Calculated properties

Crystal; System; Theory; Remark; Initial-state O 1s binding-energy shift (relative to its element's mean in the defect-free film) [eV]; Initial-state O 1s binding-energy shift (relative to the same atom without the defect) [eV]
low-density a-InGaZnO4 (ρ = 4.75 g/cm³); "O atom (bonded to 1 In, 1 Ga and 2 Zn; 3.79 Å from the defect) at interstitial H (charge +1; as a hydroxyl; nearest metals In at 2.6 Å, In at 2.6 Å, In at 3.0 Å, Ga at 3.0 Å and Zn at 3.3 Å)"; r2SCAN; "not checked against measurements; a learned potential made the glass; without the cell's charged background, about 0.2 eV higher per unit of positive charge; with the core hole its sign may differ"; 0.30; 0.24